DFT results

[r2SCAN+rVV10 shifted to the HSE06 gap] LiPdCl₄ in P2₁/c, #14: direct absorption at 589 nm = 12 per μm
[r2SCAN shifted to the HSE06 gap] KFe₂S₂ in I4/mmm, #139: direct absorption at 589 nm = 17 per μm
[r2SCAN+rVV10 shifted to the HSE06 gap] K2HfSnTe4 in P2/m: direct absorption at 589 nm = 39 per μm
[r2SCAN+U shifted to the HSE06 gap] Sr₃Fe₂O₈ in R-3m, #166: direct absorption at 589 nm = 13 per μm
[r2SCAN shifted to the HSE06 gap] K₂CrHf₂S₆ in C2/m, #12: direct absorption at 589 nm = 11 per μm
[r2SCAN shifted to the HSE06 gap] KCaZnF₆ in Imma, #74: direct absorption at 589 nm = 8.7 per μm
[r2SCAN shifted to the HSE06 gap] K₂AgMgF₆ in P4/mmm, #123: direct absorption at 589 nm = 33 per μm
[r2SCAN+U shifted to the HSE06 gap] Ba₃Ti₂₀O₄₀ in C2/m, #12: direct absorption at 589 nm = 8.8 per μm
[r2SCAN+rVV10 shifted to the HSE06 gap] CaAs in P-62m, #189: direct absorption at 589 nm = 3.8 per μm
[r2SCAN+rVV10 shifted to the HSE06 gap] BaTeSe in Cc, #9: direct absorption at 589 nm = 32 per μm
[r2SCAN+rVV10 shifted to the HSE06 gap] C₇H₆N₄O₄ in P-1, #2: direct absorption at 589 nm = 1.4 per μm
[r2SCAN+rVV10 shifted to the HSE06 gap] ThOBr in R-3m: direct absorption at 589 nm = 21 per μm
[r2SCAN+rVV10 shifted to the HSE06 gap] RbCuAuBr₆ in P1, #1: direct absorption at 589 nm = 3.3 per μm
[r2SCAN+rVV10 shifted to the HSE06 gap] ZnSn₂Se₄ in C2, #5: direct absorption at 589 nm = 25 per μm
[r2SCAN shifted to the HSE06 gap] Na2Sc2RhO6 in C2/m: direct absorption at 589 nm = 14 per μm
[r2SCAN+U+rVV10 shifted to the HSE06 gap] Cs₃CuMn₂Cl₉ in C2/m, #12: direct absorption at 589 nm = 19 per μm
[r2SCAN+rVV10 shifted to the HSE06 gap] Cs₂Cu₂PdBr₆ in C2/m, #12: direct absorption at 589 nm = 27 per μm
[r2SCAN+rVV10 shifted to the HSE06 gap] RbSnH in P2₁/m, #11: direct absorption at 589 nm = 22 per μm
[r2SCAN+rVV10 shifted to the HSE06 gap] TlCuBr5 in C2/c: direct absorption at 589 nm = 29 per μm
[r2SCAN+rVV10 shifted to the HSE06 gap] CsNpTeSe in R3m, #160: direct absorption at 589 nm = 6.0 per μm
[r2SCAN+U shifted to the HSE06 gap] CuCoPu₂O₈ in Cmmm, #65: direct absorption at 589 nm = 38 per μm
[r2SCAN shifted to the HSE06 gap] BaRhSbO₆ in P312, #149: direct absorption at 589 nm = 13 per μm
[r2SCAN shifted to the HSE06 gap] Sr₆Ir₅O₁₅ in R32, #155: direct absorption at 589 nm = 56 per μm
[r2SCAN shifted to the HSE06 gap + spin-orbit coupling] Cs₂Pb₂TeS₂ in C2/m, #12: direct absorption at 589 nm = 23 per μm